First-principles data

Q: What does r2SCAN meta-GGA give for TaCr2Mn (F-43m) (-1.2% biaxial strain in the (111) plane)?
A: The lattice parameter a is 5.865 Å, the D_calc is 11.19 g/cm3, the mean distance to the closest neighbouring atom is 2.523 Å, the shortest Cr–X distance (X in the first shell) is 2.520 Å, the maximum distance from Cr to its first-shell neighbors is 2.599 Å and the out-of-plane strain normal to (111) is 1.338 %.

Q: What does HSE06 hybrid DFT give for Ga2Al3P2Sb3 (R3m)?
A: The lattice parameter a is 4.151 Å, the lattice parameter c is 51.16 Å, the D_calc is 4.226 g/cm3, the mean distance to the closest neighbouring atom is 2.486 Å, the shortest P–X distance (X in the first shell) is 2.376 Å and the maximum distance from P to its first-shell neighbors is 2.488 Å.